SnInLaCa [#47] by r²SCAN => electrons per atom (filled shells, La 5d) 2.4, band centre from the Fermi level (filled shells, La 5d) -2.03 eV, electrons per atom (filled shells, La 4f) 0.2, band centre from the Fermi level (filled shells, La 4f) -1.09 eV, electrons per atom (filled shells, In 5s) 1.4, band centre from the Fermi level (filled shells, In 5s) -5.30 eV
Sc3Rh5B2 [P4/mbm] by r²SCAN => absorption of a small sphere in water (400 to 700 nm) 15 μm²/μm³, absorption of a small sphere in water (700 to 1350 nm) 4.9 μm²/μm³
InAuTiHf [#99] by r²SCAN => sizes of spin moments (with spin-orbit coupling, Ti) 0.79 μB, net spin moment (with spin-orbit coupling) 0.91 μB per formula unit
Pd₅Ge [#12] by r²SCAN => resistivity times mean free path along worst axis 17.4 ×10⁻¹⁶ Ω m²
Sb₂XeF₁₆ [#2] by r2SCAN+rVV10 => electrons per atom (filled shells, F 2p) 5.5, band centre from the valence band top (filled shells, F 2p) -1.86 eV
Rh₂Ni₃Co₃ [#59] by r²SCAN => mean Bader basin volume (Co) 10.3 Å³, mean Bader basin volume (Ni) 10.7 Å³, mean Bader basin volume (Rh) 14.7 Å³
Nb₃SrBa₄O₁₂ [#229] by r²SCAN => nearest neighbours (Nb–O) 1.90 Å, nearest neighbours (Sr–O) 2.31 Å, nearest neighbours (Ba–O) 2.98 Å
C₈H₆O₅Zn [#15] by HSE06 => computed band gap 4.05 eV
Nb2AuGa [P4/mmm] by r²SCAN => states at the Fermi level per eV per atom of its element (Nb 4d) 0.89, states at the Fermi level per eV per atom of its element (Au 5d) 0.19, states at the Fermi level per eV per atom of its element (Ga 4s) 0.006, states at the Fermi level per eV per atom of its element (Ga 4p) 0.21
CoNbSi [#62] by r²SCAN => colour CIELAB (L*) 79, colour CIELAB (a*) 0.00, colour CIELAB (b*) 2, colour CIELAB (C*) 2
In₂Pt₈Pd [#71] by r²SCAN => quadrupole coupling size (In) 140 MHz, highest NQR line (In) 23.4 MHz
CuYSrSeS₂ [#63] by r²SCAN => volume 23.1 Å³ per atom